Computed values

the gas-phase reaction Al(CH3CH(CH2)CH3)2(acac) → AlH(CH3CH(CH2)CH3)(acac) + CH3C(CH2)CH3, acac: acetylacetonate by RPBE//PBE0-D3(BJ) (remark: the same calculation in ωB97M-V missed its lab check) => molar reaction enthalpy at 298 K 60.5 kJ mol⁻¹
vapor-phase BCl3 addition to MoO2Br2 producing MoO(BCl2O)Br2Cl by ωB97M-V//ωB97X-D3(BJ) (remark: not checked against measurements) => ΔH of reaction at 298 K -36.2 kJ mol⁻¹, Gibbs free energy of the products relative to the reactants at 100 °C and 1 bar 25.0 kJ mol⁻¹, Gibbs free energy of the products relative to the reactants at 200 °C and 1 bar 42.5 kJ mol⁻¹, Gibbs free energy of the products relative to the reactants at 300 °C and 1 bar 59.9 kJ mol⁻¹, Gibbs free energy of the products relative to the reactants at 400 °C and 1 bar 77.3 kJ mol⁻¹
reaction WO2Cl2(g) + SiH4(g) → WO2(SiH3)Cl(g) + HCl(g) by ωB97M-V//ωB97X-D3(BJ) (remark: not checked against measurements) => ΔH of reaction at 298 K 113.1 kJ mol⁻¹, Gibbs free energy of the products relative to the reactants at 100 °C and 1 bar 106.5 kJ mol⁻¹, Gibbs free energy of the products relative to the reactants at 200 °C and 1 bar 104.7 kJ mol⁻¹, Gibbs free energy of the products relative to the reactants at 300 °C and 1 bar 102.8 kJ mol⁻¹, Gibbs free energy of the products relative to the reactants at 400 °C and 1 bar 100.9 kJ mol⁻¹
the gas-phase reaction cyclo[C(CH3)(SiH3)CHCHCHCH] → cyclo[CH(CH3)CHCHCHCH] + SiH2 by CCSD(T)//PBE0-D3(BJ) (remark: not checked against measurements) => molar reaction enthalpy at 298 K 238.3 kJ mol⁻¹
gas-phase reaction SiH2Me2 + NH3 → SiHMe2(NH2) + H2 by CCSD(T)//PBE0-D3(BJ) => enthalpy change of the reaction at 298 K -43.6 kJ mol⁻¹
ligand redistribution MoF6(g) + BH3(g) → MoHF5(g) + BH2F(g) by CCSD(T)//ωB97X-D3(BJ) (remark: not checked against measurements) => ΔH of reaction at 298 K -37.8 kJ mol⁻¹
gas-phase reaction AlMe2(NMe2) → AlHMe2 + MeN=CH2 by ωB97M(2)//PBE0-D3(BJ) (remark: not checked against measurements) => enthalpy change of the reaction at 298 K 188.4 kJ mol⁻¹
gas-phase oxidative addition of H2O to Rh(CH2CHCH2)(CO)2 to form RhH(CH2CHCH2)(OH)(CO)2 by r2SCAN-D4//ωB97X-D3(BJ) (remark: the same calculation in ωB97M-V missed its lab check on transition metals' reaction enthalpies; a species has a lower, rearranged form) => ΔH of reaction at 298 K 79.4 kJ mol⁻¹
the gas-phase addition MoO2Br2 + H2O → MoO(OH)2Br2 by r2SCAN-D4//ωB97X-D3(BJ) (remark: not checked against measurements) => ΔH of reaction at 298 K -9.3 kJ mol⁻¹
gas-phase reaction SiBr4 + CH3OH → SiBr3OCH3 + HBr by PW6B95-D3(BJ)//ωB97X-D3(BJ) => ΔH of reaction at 298 K -31.7 kJ mol⁻¹
gas-phase reaction Sn(OEt)2 → SnH(OEt) + MeCHO by ωB97M(2)//PBE0-D3(BJ) (remark: not checked against measurements) => enthalpy change of the reaction at 298 K 154.6 kJ mol⁻¹
gas-phase reaction Ru(EtCp)(dmpd) → Ru(cyclo[C(CH2)CHCHCHCH])(dmpd) + CH3, dmpd: 2,4-dimethylpentadienyl by RPBE//PBE0-D3(BJ) (remark: not checked against measurements) => molar reaction enthalpy at 298 K 280.9 kJ mol⁻¹